DFT results

When orthorhombic ordered CaS$_{0.2}$Se$_{0.8}$ (Immm) is calculated with hybrid DFT (HSE06), the theoretical direct band gap is 3.308 eV and the reciprocal of the direction-averaged inverse hole effective mass is 0.424 m₀.
When Si2GeSn (R3m) (+0.8% biaxial strain in the (0001) plane) is calculated with hybrid DFT (HSE06), the theoretical direct band gap is 0.472 eV.
When trigonal ordered Hg$_{0.5}$Cd$_{0.5}$S$_{0.75}$Se$_{0.25}$ (P3m1) is calculated with DFT (r2SCAN), the theoretical direct band gap is 0.356 eV.
When tetragonal Ca$_4$GeSe$_5$ (I4) is calculated with hybrid DFT (HSE06), the theoretical direct band gap is 2.958 eV and the reciprocal of the direction-averaged inverse hole effective mass is 0.652 m₀.
We ran HSEsol+SOC on HfZrO4 (I41/a) and found that its theoretical direct band gap is 5.963 eV.
We ran SCAN on YGaN2 (P3m1) and found that its theoretical direct band gap is 1.481 eV.
We ran GW (G0W0@PBEsol) on orthorhombic ordered In$_{0.25}$Al$_{0.75}$P$_{0.25}$As$_{0.75}$ (Pmm2) (at 4 GPa) and found that its theoretical direct band gap is 1.816 eV.
We ran PBE0-1/3 on rhombohedral potassium niobate (R$\bar{3}$) and found that its theoretical direct band gap is 7.141 eV.